Task: estimate the rev-vdW-DF2 result for C2H5 adsorbed on Ru(0001) precovered with 1.3 cod per nm² (1.59 nm² cell, cod: 1,5-cyclooctadiene).
Answer: shortest bond from adsorbate C to surface Ru 2.17 Å, shortest bond from adsorbate H to surface Ru 1.95 Å, longest C-H bond length within the adsorbate 1.16 Å and C-C bond length within the adsorbate 1.53 Å